First-principles data

Q: What does r2SCAN on HSE06 geometries give for the complex formed by an Al atom occupying a Ga lattice site and a Ti atom occupying a Ga lattice site in β-gallia (charge 0, spin 1/2, on the Ga site with 6 O at a mean 2.00 Å and the Ga site with 6 O at a mean 2.00 Å, about C1 symmetry, nucleus: O with 2 Ga at 1.82 to 1.93 Å and 1 Ti at 2.01 Å, 2.01 Å from the atom with the most spin)?
A: The ∫(ρ↑ − ρ↓) dV over the atom's Voronoi cell is 0.019 electrons.

Q: What does rev-vdW-DF2//r2SCAN+rVV10 give for the removal of one surface atom as Mo(g) on Mo(211) slab, initially bare, with S surface coverage of 8.3 atoms per square nanometre (A = 0.97 nm² per surface cell) (remark: not checked against measurements; a rebuilt layer, which a real surface needn't reach; an upper bound; r2SCAN+rVV10's magnetism here may be an artefact)?
A: The E_removal (easiest site found, any ligands from the surface) is 7.32 eV.

Task: estimate the r2SCAN + transition-state theory with a kT/h prefactor result for a regular O atom near the interface of SiO2 on Si(110) (0.7 Å into the amorphous SiO2 from interface 1, total charge +1, reaction: H in a bond of the channel → H on the interface's O) (remark: one path at one site in one model; the reactants have a lower arrangement; not checked against measurements).
Answer: log10(k_forward [s⁻¹]), ZPE included, at 125 °C -3.0 and log10(k_forward [s⁻¹]), ZPE included, at 400 °C 3.7

Task: estimate the r2SCAN with semicore states result for an O atom (bonded to 2 In and 1 Ga at 1.83 to 2.12 Å) in amorphous oxide of In and Ga in the atomic ratio 2:1 (no defects, quench #6) (remark: such values missed their lab check; a learned potential made the glass).
Answer: C_Q (e²qQ/h) of ¹⁷O 5.30 MHz

Q: What does DFT-HSE06 give for an added Cl atom (bonded to 1 Al at 2.18 Å and 1 In at 2.58 Å with an angle of 108°; 2.1 Å into the amorphous Al2O3 from the interface) at an O vacancy with added Cl (charge +1; 2.1 Å into the amorphous Al2O3 from the interface) in a stack of amorphous InGaZnO4 with an amorphous Al2O3 overlayer (remark: one small model of the interface; includes a wider rearrangement of the stack)?
A: The q_IAO(Cl) in the ground state is -0.14 e.

Task: estimate the DFT-r2SCAN result for an O atom (bonded to 3 Ga; 2.57 Å from the defect) at an O vacancy holding one H (charge -1; as H on metal; the missing O was bonded to 2 In and 2 Ga; nearest metals In at 1.6 Å, In at 2.1 Å, Ga at 2.2 Å, Ga at 2.3 Å and Zn at 3.4 Å) in amorphous InGaZnO_x (In/Ga/Zn molar ratio 2/3/1) (remark: not checked against measurements; a learned potential made the glass; metals trap two of the electrons, and in HSE06 such forms are almost never as stable as charge +1; without the cell's charged background, about 0.2 eV higher per unit of positive charge; with the core hole its sign may differ).
Answer: initial-state O 1s core-level binding energy shift relative to the O average in the defect-free film -0.25 eV and O 1s binding energy shift without final-state effects, relative to the same atom in the absence of the defect -0.12 eV

Task: estimate the DFT-r2SCAN result for the complex formed by an Al atom occupying a Zn lattice site and an Al atom occupying a Zn lattice site in ZnTe (zinc telluride) (space group F-43m) (q = 0, point group Cs).
Answer: d(Al–Al) at the defect (64-site cell, 1 k-point) 2.552 angstrom and total spin magnetic moment 0 Bohr magnetons

Task: estimate the r2SCAN ΔSCF result for Ti on Si's site next to interstitial H in 4H-SiC (space group P63mc) (4H polytype, charge -1, on the Si site with 4 C at 1.88 to 1.89 Å, atom: Si with 4 C at 1.86 to 1.92 Å, 1.9 Å from the defect) (remark: such values missed their lab check; the frozen core may make Si's shifts 10 to 20% too large).
Answer: Si 2p core-level shift relative to the same site in the perfect crystal -0.46 eV, Si 2p core-level binding energy shift relative to the average over Si sites in the perfect crystal -0.47 eV, initial-state term of ΔEB(Si 2p) (defective minus perfect crystal, same site) -0.40 eV and final-state relaxation contribution to the Si 2p BE shift from the perfect-lattice value at the same site -0.06 eV

Q: What does DFT-r2SCAN give for O interstitial close to the Si(001)/Si4O5N2 interface (2.7 Å inward from interface 1 in amorphous Si4O5N2, bonded to 1 N + 1 Si at q = 0 and to 2 Si at q = -2) (remark: one site in one model; one charge is only metastable; not converged with the cell's size; the same calculation in HSE06 missed its lab check)?
A: The 0/-1 trap level above the silicon valence band edge is -0.09 eV.

Task: estimate the r2SCAN on HSE06 geometries result for S on O's site in HfZrO4 (space group Pc) (polar orthorhombic phase, Hf and Zr in alternate (001) planes, charge +1, spin 1/2, on the O site with 2 Hf and 1 Zr at a mean 2.11 Å, about C1 symmetry, nucleus: O with 2 Zr at 2.05 to 2.14 Å and 1 Hf at 2.14 Å, 3.02 Å from the atom with the most spin) (remark: this charge is never the stable one).
Answer: ¹⁷O quadrupole coupling constant 2.00 MHz and ∫(ρ↑ − ρ↓) dV over the atom's Voronoi cell 0.018 electrons

Q: What does DFT-PBEsol give for the close-packed step edges (alternating A/B) on the (0001) face of Ti (titanium) (space group P63/mmc) (average over 9-fold coordinated Ti atoms (neighbors within 3.41 Å) and both alternating single-layer steps on the unreconstructed stepped (0 1 -1 11) surface with 13.8 Å wide terraces)?
A: The outward displacement from the bulk position normal to the vicinal surface is -0.06 angstrom, the average change from bulk in the lengths of bonds to neighboring atoms is -0.6 % and the centre of gravity of the occupied d states referenced to the Fermi energy is -1.10 eV.

Q: What does optB86b-vdW on r2SCAN geometries give for Al vacancy hopping in PtAl2 (platinum dialuminide) (space group Fm-3m) (self-diffusion, chemical potentials bounded by the elemental phases or spontaneous vacancy formation, competing compounds not considered) (remark: the same calculation in r2SCAN missed its lab check; diffusion in real samples may be far faster)?
A: The activation energy of diffusion with equilibrium vacancies, Pt-rich is 1.94 eV and the activation energy of diffusion with equilibrium vacancies, Al-rich is 3.27 eV.

Task: estimate the DFT-r2SCAN result for S migration by the interstitial mechanism in TiSi2 (space group Cmcm) (on the way S takes a site of Si and pushes that atom out) (remark: not checked against measurements; an unconverged hop may be higher).
Answer: activation barrier for 3D migration neglecting zero-point vibrational energy 1.36 eV and activation barrier for 3D migration including zero-point vibrational energy 1.33 eV

Q: What does LAK on r2SCAN geometries give for a Ga atom (bonded to 4 O; 3.80 Å from the defect) at an O vacancy with one H 2.3 Å away (charge +1; as H on metal; the missing O was bonded to 1 In, 1 Ga and 1 Zn; the metals nearest to the vacant site are In at 2.1 Å, Zn at 2.4 Å, Ga at 3.3 Å, In at 3.5 Å and Zn at 3.7 Å) in InGaZnO4 (amorphous, low density, 5.24 g/cm³) (remark: such values missed their lab check; a learned potential made the glass; includes a lasting rearrangement of the glass; the sign means little, as η is near 1)?
A: The ⁷¹Ga C_Q is -13.0 MHz.

Q: What does r2SCAN on HSE06 geometries give for an Os atom occupying a Hf lattice site in monoclinic hafnium dioxide (charge -3, spin 1/2, about C1 symmetry, nucleus: O with 3 Hf at 2.05 to 2.14 Å, 3.21 Å from the atom with the most spin) (remark: this charge is never the stable one; in a test radical the isotropic part was over 25% off the all-electron value)?
A: The isotropic ¹⁷O hyperfine constant A_iso is -2.43 MHz and the A_dip(¹⁷O) (A∥ = A_iso + 2A_dip) is -1.00 MHz.

Task: estimate the optB88-vdW//rev-vdW-DF2 result for SiH3Cl* → SiH2Cl* + H* on the Si-terminated CoSi2(111) surface with 0.7 iPr-DAD/nm² preadsorbed (1.49 nm² cell, iPr-dad: 1,4-diisopropyl-1,4-diazabutadiene) (remark: the same calculation in rev-vdW-DF2 missed its lab check on clean surfaces' barriers; the saddle is mainly another motion than the bond's breaking; DFT didn't follow the whole path).
Answer: forward activation barrier from the adsorbed reactant 0.42 eV, reverse reaction barrier with respect to separately adsorbed products 1.32 eV and energy of the activated complex relative to the reactant in the gas phase -0.07 eV

Q: What does r2SCAN+rVV10//rev-vdW-DF2 give for H loss from cyclo[CH(CH3)CH2CH2CH2CH2]* to the surface, giving cyclo[C(CH3)CH2CH2CH2CH2]* + H*, on Rh(100) (remark: not checked against measurements)?
A: The reaction energy relative to isolated adsorbed species, without coadsorbate interactions is -0.20 eV.

Q: What does RPBE give for a lone Zn adatom on stepped Cu(111) at the B step (triangular microfacet) (remark: the same calculation in r2SCAN+rVV10 missed its lab check on barriers)?
A: The Ea for hopping on the upper terrace is 0.042 eV, the step-edge diffusion barrier (hopping along the step's foot) is 0.240 eV, the step-edge crossing barrier for a downward hop, referenced to the adatom at the upper edge is 0.147 eV, the ESB for a descending hop (descent transition state relative to terrace transition state) is 0.091 eV, the Ea for step descent by exchange (initial state at the upper step edge) is 0.220 eV and the EES (exchange), descent saddle relative to terrace saddle is 0.164 eV.

Task: estimate the HSE06-D3(BJ)//r2SCAN+rVV10 result for the etch step *TiF + HF(g) → *TiF-F + H (on 1 O), where F is shared with Ti (HF splitting its H-F bond) on fluorinated anatase TiO2 (101) surface, F coverage 5.2 nm⁻² terminal and 5.2 nm⁻² bridging (at a site with one Ti that starts bonded to O at 1.86, O at 1.93, O at 1.93, O at 1.96, O at 2.00 and F at 1.98 Å, 1.16 nm² cell) (remark: the product has a lower form).
Answer: theoretical E_gap (thin slab, incl. surface states, products adsorbed) 4.08 eV

Task: estimate the DFT (LDA) result for ZrO2 in the tetragonal P42/nmc phase with 12.5% cerium substitution on the cation sublattice (0% biaxial strain relative to the polar phase's (001) plane, lowest-energy orientation for this phase, one Zr28Ce4O64 SQS cell) (remark: the same calculation in r2SCAN+rVV10 missed its lab check).
Answer: ΔE relative to the polar Pca2_1 film -2.4 meV per formula unit

Task: estimate the HSE06 (partly with r2SCAN force constants) + T-matrix result for a substitutional Ni dopant in diamond cubic elemental silicon (space group Fd-3m) (q = -1, spin S = 1/2) (remark: not checked against measurements; leaves out scattering by the defect's spin or reorientation; rough, as its electronic state depends on the k-points).
Answer: lowest resonance frequency of phonon scattering from scattering phase shifts, sharp and broad resonances alike 1.3 THz

Task: estimate the DFT-PBEsol result for B1-phase ZnO with Na occupying 8.33% and Sc occupying 8.33% of cation sites (σ = 0, single SQS configuration, Zn40Na4Sc4O48) (remark: not checked against measurements).
Answer: lattice constant a 4.301 angstrom

Task: estimate the DFT-PBEsol result for the band of the umbrella of CH3 bonded to C (mixed with the wag of CH2 bonded to C and N; 8 modes per cell) at the reacting site after the step O-H* + Hf(NEt2)4 → O-Hf(NEt2)3* + HNEt2 on α-cristobalite SiO2(101) surface with 4.9 single silanol groups per nm² (A_cell = 1.6 nm²) (remark: such values missed their lab check in r2SCAN+rVV10; the product may have lower forms).
Answer: intensity-weighted mean harmonic frequency 1323 cm⁻¹

Q: What does DFT-r2SCAN give for Pt on Zn's site in Zn4SeS3 (space group P-43m) (an ordered alloy)?
A: The nearest-neighbor Pt-S distance (charge state 0) is 2.35 angstrom, the Pt displacement from the ideal lattice site, charge state 0 is 0.33 angstrom, the nearest-neighbor Pt-S distance (charge state -1) is 2.30 angstrom, the Pt displacement from the ideal lattice site, charge state -1 is 0.67 angstrom, the nearest-neighbor Pt-S distance (charge state -2) is 2.36 angstrom and the Pt displacement from the ideal lattice site, charge state -2 is 0.84 angstrom.